DFT results

With HSE06, we obtain for MgGeN2O8 in C2/m, monoclinic a calculated lowest direct band-gap energy E_dir of 3.906 eV.
With HSE06, we obtain for TiPtNiZn in F222 (remark: doubtful: the average over energy may be far from the value at the Fermi level itself, and can even change the other way) a DOS within ~0.4 eV of E_F of 0.271 states/eV per atom.